First-principles data

Q: What does PBEsol give for Ca6Ge2O (space group Fm-3m) (constrained to the Ca6Sn2O lattice)?
A: The softest optical mode frequency at q = 0 (negative if unstable) is -71.47 cm⁻¹.

Task: estimate the r²SCAN result for Li2TlAlSe4 (space group I-4) (-3% biaxial strain in the (001) plane).
Answer: strain energy 5.520 meV/atom and mean in-plane stress σ∥ (positive = tensile) -1.223 GPa

Q: What does r²SCAN give for VWN (space group P31m)?
A: The basal-plane ρe-ph at 300 K is 69.13 micro-ohm cm, the phonon-limited electrical resistivity ρc at 300 K is 48.90 micro-ohm cm, the dimensionless electron–phonon coupling λel-ph is 0.840 and the electron mean free path at 300 K is 2.050 nm.

Task: estimate the PBEsol result for Cd2SnSiAs4 (space group I-4).
Answer: G_VRH 27.17 GPa, Young's modulus (Voigt–Reuss–Hill average) 70.84 GPa, max. Γ phonon freq. (computed cell) 368.0 cm⁻¹, polycrystalline Poisson's ratio ν (Hill average) 0.304, polycrystalline longitudinal sound velocity 4.228 km s⁻¹ and transverse elastic wave velocity in the polycrystal 2.244 km s⁻¹

Q: What does PBEsol give for KLiNb2O6 (space group R3)?
A: The max. Γ phonon freq. (computed cell) is 904.0 cm⁻¹.

Q: What does WC give for GdLaO2 (space group C2/m)?
A: The density of states within about 0.4 eV of the Fermi energy is 0.511 states/eV per atom, the spin polarization ratio near the Fermi energy is -27.94 % and the max. atomic spin moment ms is 6.821 μB.

Q: What does PET-MAD-S 1.6 (machine-learned potential) give for BeCdZn2Se4 (space group Cm) (remark: without LO-TO splitting)?
A: The highest Γ-point phonon frequency is 491 cm⁻¹.

Q: What does HSE06 give for InAlAsSb (space group Pmm2)?
A: The calculated VBM–CBM gap is 0.81 eV.

Q: What does PBEsol give for BaSrSc4S4Se4 (space group C222)?
A: The directional harmonic mean hole mass ⟨1/mh*⟩⁻¹ is 1.670 m₀ and the max. Γ phonon freq. (computed cell) is 374.3 cm⁻¹.

Q: What does HSE12 give for RbKCd2As2 (space group P-3m1) (constrained to the RbKCd2P2 lattice)?
A: The calculated VBM–CBM gap is 0.99 eV.

Task: estimate the r²SCAN result for GaAlO3 (space group R-3).
Answer: average volume per atom 9.1 Å³ per atom

Q: What does r²SCAN give for LiZn2GaS4 (space group I-42m) (under 10 GPa pressure)?
A: The softest optical mode frequency at q = 0 (negative if unstable) is 91.09 cm⁻¹, the mean clamped-ion dielectric constant is 5.155, the isotropically averaged refractive index n(λ → ∞) is 2.271 and the extraordinary minus ordinary refractive index is 0.018.

Task: estimate the PET-OMAD-S (machine-learned potential) result for ScB3N4 (space group P-43m).
Answer: heat of formation -0.79 eV per atom

Task: estimate the BEEF-vdW result for TaFeNi2 (space group I4/mmm).
Answer: total magnetic moment per atom 0.46 μ_B/atom

Task: estimate the r²SCAN result for TlGaCl5F (space group P1).
Answer: max. Γ phonon freq. (computed cell) 440.2 cm⁻¹ and excess enthalpy over a mechanical mixture of R-3 TlGaF6 and R-3 TlGaCl6 26.48 meV/atom

Task: estimate the PBEsol result for vacancy-ordered double perovskite cesium hafnium bromide (remark: without LO-TO splitting).
Answer: highest Γ-point phonon frequency 199 cm⁻¹